Calculated properties

Crystal & System & Theory & Remark & Result \\
\hline
O transfer to the surface (MoOCl$_{4}$* → MoCl$_{4}$* + O*) on the Si-terminated (112) slab of tetragonal MoSi$_{2}$ with a preadsorbed H layer of 7.3 atoms nm⁻² & 1.24 nm² cell & optB88-vdW//rev-vdW-DF2 & the same calculation in rev-vdW-DF2 missed its lab check on clean surfaces' barriers; the layer rearranges into a higher form than its reference, and a lower one may exist; the barrier may be too high, as the path starts above the reactants' lowest state; the surface itself rearranges & reaction barrier measured from the adsorbed reactant 1.14 eV \\
elementary step Mo(NH$_{3}$)Br$_{3}$* → Mo(HBr)(NH$_{2}$)Br$_{2}$* on β-Mo$_{2}$N(001) with Mo/N termination & - & rev-vdW-DF2 & this method missed its lab check; the barrier may be too low, as DFT didn't follow the whole path; the barrier may be far too high, as the path may not begin at the reactant's lowest pose & reaction barrier measured from the adsorbed reactant 1.91 eV \\
*Al(CH$_{2}$CHCH$_{2}$)I → *AlI + *CH$_{2}$CHCH$_{2}$ on the Al-terminated (100) facet of NiAl & - & r²SCAN+rVV10//rev-vdW-DF2 & the same calculation in rev-vdW-DF2 missed its lab check; the saddle has no imaginary mode on a rigid slab; the barrier may be too low, as DFT didn't follow the whole path & reaction barrier measured from the adsorbed reactant 0.10 eV \\
reaction Al(C2H5)2(Cp)* → Al(C2H5)2* + (Cp)* on Al/Cu-terminated η2-CuAl(001) (axes b < c < a) & - & rev-vdW-DF2 & this method missed its lab check; an adsorbate's ring lies on the surface, and has nearly left its metal & reaction barrier measured from the adsorbed reactant 0.26 eV \\
HCOOH* dissociation to COOH* + H* on O/Mo(110) with 6.2 O atoms/nm² & 1.12 nm² cell & rev-vdW-DF2 & this method missed its lab check on clean surfaces' barriers; the barrier may be too high, as the path starts above the reactants' lowest state; the layer rearranges into a higher form than its reference, and a lower one may exist & reaction barrier measured from the adsorbed reactant 0.45 eV \\
elementary step HN(CH$_{3}$)$_{2}$* → CH$_{3}$NHCH$_{2}$* + H* at the Co/Si-terminated (110) surface of CoSi$_{2}$ & - & r²SCAN+rVV10//rev-vdW-DF2 & the same calculation in rev-vdW-DF2 missed its lab check & reaction barrier measured from the adsorbed reactant 0.87 eV; apparent activation barrier, referenced to the gas-phase reactant -0.50 eV \\
elementary step Hf(NH$_{3}$)Br* → Hf(NH$_{3}$)* + Br* at the Hf/N-terminated (100) surface of HfN & - & rev-vdW-DF2 & this method missed its lab check; the top lies below the separated reactants or products & reaction barrier measured from the adsorbed reactant 0.51 eV \\
reaction CF* → C* + F* on Ru(0001) precovered with 3.9 CN per nm² & 1.02 nm² cell & RPBE//rev-vdW-DF2 & - & reaction barrier measured from the adsorbed reactant 1.34 eV; E$_{TS}$ − E(separately adsorbed products) 1.01 eV; change in transition-state energy from the clean surface, with both energies relative to the gas 0.58 eV \\
surface decomposition of CH$_{3}$C(CH$_{3}$)NH* to CH$_{3}$C(CH$_{3}$)N* + H* on the Al termination of Ni$_{2}$Al$_{3}$(10-11) & - & rev-vdW-DF2 & this method missed its lab check; the surface itself rearranges & reaction barrier measured from the adsorbed reactant 1.54 eV; apparent activation barrier, referenced to the gas-phase reactant -0.76 eV \\
reaction Pt(CH3)3(Cp)* → Pt(CH2)(CH3)2(Cp)* + H* on Si-terminated PtSi(011) (axes b < a < c) precovered with 5.7 Cl per nm² & 1.58 nm² cell & RPBE//rev-vdW-DF2 & the surface itself rearranges; the layer rearranges into a higher form than its reference, and a lower one may exist; the reactant is unbound in this method, so this means little & reaction barrier measured from the adsorbed reactant 3.91 eV \\
reaction ZrBr$_{3}$* → ZrBr$_{2}$* + Br* on Al-terminated D023-ZrAl$_{3}$(110) & - & r²SCAN+rVV10//rev-vdW-DF2 & the same calculation in rev-vdW-DF2 missed its lab check & reaction barrier measured from the adsorbed reactant 0.29 eV \\
elementary step CH$_{3}$CH$_{2}$CH$_{2}$* → CH$_{3}$CH$_{2}$CH* + H* at the Si/Ti-terminated (0001) surface of Ti$_{5}$Si$_{3}$ & - & optB88-vdW//rev-vdW-DF2 & the same calculation in rev-vdW-DF2 missed its lab check; the program warned about an electronic state; the barrier may be too low, as DFT didn't follow the whole path & reaction barrier measured from the adsorbed reactant 0.99 eV \\